Simulation summary

According to r2SCAN, CrMnNi4 [Amm2] (remark: doubtful) has a theoretical VBM–CBM gap of 0.00 eV.
At the MGGAC level, AsSeCl [P2_1/m, no. 11] shows a theoretical VBM–CBM gap of 1.32 eV.